Calculated properties

Crystal	Symmetry	Case	Method	Remark	Result
ZnRhIrTa	I-4m2, no. 119	-	PET-OMat-S (machine-learned potential)	-	bulk modulus 229 GPa
tantalum disulphide (TaS2)	-	nanosheet	r2SCAN	-	density of states within about 0.2 eV of the Fermi level 0.767 states/eV per atom
MnWTi	I4mm, no. 107	-	SCAN+rVV10	-	density of states within about 0.4 eV of the Fermi level 0.451 states/eV per atom
TiBr2I2	Cmmm, no. 65	-	MS-B86bl	doubtful: it includes the strain energy of another functional's geometry	energy of formation -0.87 eV per atom